| compound | space group | case | method | remark | volume [Å³ per atom] |
|---|---|---|---|---|---|
| HgKSb | P63/mmc | -3% uniaxial strain along [1-100] | PET-OMAD-S (machine-learned potential) | - | 33.3 |
| L10 GaMn | P4/mmm | no spin | TPSS | - | 12.1 |
| Sn2GeSi3N8 | C2 | +1.6% biaxial strain in the (001) plane | PET-OMat-S (machine-learned potential) | - | 12.1 |
| Sn2Hf4SiGeO16 | P-4m2 | -2% uniaxial strain along [100] | GGA-PBEsol | doubtful: the cells may differ in a second way, such as a distortion that only some of them made, so their differences needn't come from the stated change | 12.0 |